{"formula": "vacancy-ordered double perovskite potassium hexachlorostannate", "sg": "Fm-3m, no. 225", "xc": "SCAN", "calculated energy gap [eV]": 2.90}
{"formula": "WSSe", "case": "sheet, uniaxial ε = +4% along the shortest lattice translation", "xc": "HSE06@PBE", "calculated energy gap [eV]": 1.90}
{"formula": "Sc3InN4", "sg": "Cmmm", "case": "-1.2% biaxial strain in the (001) plane", "xc": "HSE06", "calculated energy gap [eV]": 1.78}
{"formula": "orthorhombic MgGeO2", "sg": "Amm2, no. 38", "case": "at p = 10 GPa", "xc": "HSE06@PBE", "calculated energy gap [eV]": 1.56}
{"formula": "trigonal NbTi2CP2", "sg": "P3m1, no. 156", "xc": "revTPSS", "calculated energy gap [eV]": 0.00}
{"formula": "Mg6CdZnO8", "sg": "P4/mmm", "case": "+1% uniaxial strain along [001]", "xc": "PBE", "calculated energy gap [eV]": 1.32}
{"formula": "orthorhombic ordered Sn0.5Ge0.5O", "sg": "Pmn2_1, no. 31", "xc": "r2SCAN+rVV10", "calculated energy gap [eV]": 1.65}
{"formula": "rhombohedral ordered Cd0.5Zn0.5GeO3", "sg": "R3, no. 146", "xc": "HSE06@PBE", "calculated energy gap [eV]": 3.65}
{"formula": "tetragonal In3Co", "sg": "P4_2/mnm, no. 136", "xc": "MS2", "calculated energy gap [eV]": 0.00}
{"formula": "trigonal PbSi5C3Ge3", "sg": "P3m1, no. 156", "case": "+1.5% uniaxial strain parallel to [1-100]", "xc": "PBE", "calculated energy gap [eV]": 0.00}
{"formula": "tetragonal ZnSnO2", "sg": "P4mm, no. 99", "case": "at p = 4 GPa", "xc": "PBE+D3", "calculated energy gap [eV]": 0.98}
{"formula": "orthorhombic ZnCaAsI", "sg": "Pmm2, no. 25", "xc": "HSE06@PBE", "calculated energy gap [eV]": 1.76}